Compound & Symmetry & System & Method & Density of states within about 0.4 eV of the Fermi energy [states/eV per atom] \\
\hline
Y3Ru3Zn8 & C2/m & neutral Y vacancy (12-fold site), 28-atom cell & r2SCAN+D3(BJ) & 0.594 \\